* reaction Mo(PhEt)2* → Mo(PhEt)* + PhEt* on Mo(110) precovered with 4.6 O per nm², 1.75 nm² cell, PhEt: ethylbenzene: harmonic transition-state theory on rev-vdW-DF2 (remark: this method missed its lab check on clean surfaces' barriers; the path may rise further; any barrier to entering the layer is left out; only an estimate, as no saddle converged; may be too fast, as any rise to the separated fragments isn't counted) log10(s_r) at 300 °C, with s_r the reactive sticking coefficient without blocking by the layer 0.0
* the reaction Rh(hfac)(CO)2* → Rh(hfac)(CO)* + CO* on Rh(111) precovered with 23.5 B per nm², 1.57 nm² cell, hfac: hexafluoroacetylacetonate: harmonic transition-state theory on rev-vdW-DF2 (remark: this method missed its lab check on clean surfaces' barriers; the layer has a lower arrangement that the search missed; the barrier may be too high, as the path starts above the reactants' lowest state; the surface itself rearranges; the search may have missed a lower arrangement of the layer; may be too fast, as any rise to the separated fragments isn't counted) log10 γ at 300 °C, γ = reaction probability per gas-surface collision 0.0
* reaction Ti(CH3)2Cp2* → Ti(CH3)2(Cp)* + (Cp)* on Si-terminated C54-TiSi2(111) precovered with 8.8 Cl per nm², surface cell area 1.82 nm²: harmonic transition-state theory on RPBE//rev-vdW-DF2 (remark: the barrier may be far too high, as the path may not begin at the reactant's lowest pose; the surface itself rearranges; counts from the reactant's rearranged layer; the top may be too high, as its layer is in a higher form than the reactant's; may include a further rebuilding of the surface; a lower path may have been missed; only an estimate, as no saddle converged; may be too fast, as any rise to the separated fragments isn't counted) log10(s_r) at 300 °C, with s_r the reactive sticking coefficient without blocking by the layer -33.1
* SiH3N(CH3)2(ads) → SiH2N(CH3)2(ads) + H(ads) on TaSi2(10-12) (Si termination, Br precoverage 7.9 nm⁻²), surface cell area 1.53 nm²: harmonic transition-state theory on r2SCAN+rVV10//rev-vdW-DF2 (remark: the same calculation in rev-vdW-DF2 missed its lab check on clean surfaces' barriers; the layer has a lower arrangement that the search missed; the surface itself rearranges; the layer rearranges into a higher form than its reference, and a lower one may exist; may include a further rebuilding of the surface; may be too fast, as any rise to the separated fragments isn't counted) log10(s_r) at 300 °C, with s_r the reactive sticking coefficient without blocking by the layer -13.6